formula  symmetry  method  mean free-carrier plasma frequency ω_pl [eV]
tetragonal AgAuHg  I4mm  r²SCAN+rVV10, from the Fermi surface  8.72
cubic KHgZnF6  F-43m  r²SCAN, from the Fermi surface  2.80
rhombohedral CdIn  R-3m  r²SCAN+rVV10, from the Fermi surface  9.07
Ti7Pd9Sb9  C2  r²SCAN, from the Fermi surface  0.92